DFT results

VO2 (space group C2/m) / r2SCAN meta-GGA / E_f -2.57 eV/atom [measured: V2O4 (monoclinic distorted rutile, P21/c): formation enthalpy = -341.2 kcal/mol (298.15 K)]
ordered Ga0.25Al0.75N (space group Pmn2_1) / HSE06 hybrid DFT / E_f -1.27 eV/atom
PdPt2Se3 (space group Pccm) / HSE06 hybrid DFT / E_f -0.40 eV/atom
ordered Mg0.5Cd0.5Se0.25S0.75 (space group R3m) / r2SCAN meta-GGA / E_f -1.20 eV/atom
CaO (space group P6_3/mmc) / HSE06 hybrid DFT / E_f -2.96 eV/atom [measured: CaO (lime, Fm-3m): formation enthalpy = -3.2911 eV/atom (298 K, calorimetry)]
NaBO2 (space group R-3c) / r2SCAN meta-GGA / E_f -2.44 eV/atom [measured: formation enthalpy = -977 kJ/mol (298 K)]
In4S5 (space group P-3m1) / r²SCAN+rVV10 / E_f -0.64 eV/atom
Sn2BeZnCs4Te8 (space group P4_2/nnm) / r²SCAN+rVV10 / E_f -0.77 eV/atom